formula; symmetry; system; method; density of states within about 0.2 eV of the Fermi level [states/eV per atom]
NbS₂; P6̄m2, #187; 2D form, 1 layer; r2SCAN+rVV10; 0.927
Ta₄Ir; I4/m, #87; -; vdW-DF2; 0.602